DFT results

formula; symmetry; theory; result
Ga9Al7O24; R3; r2SCAN; magnetic moment 0.00 μB/atom
Rb2BaO2; R-3m; r2SCAN+rVV10; formation energy -1.75 eV/atom
BiAuO2; C2/c, No. 15; HSE06; "calculated least direct gap 2.76 eV; calculated band gap with spin-orbit coupling 2.03 eV; density 8.91 g/cm³; energy above competing phases 58 meV/atom"
CsNa4LiLu10O18; C2/m; r2SCAN; "density 7.31 g/cm³; energy above competing phases 43 meV/atom; cohesive energy 6.22 eV/atom"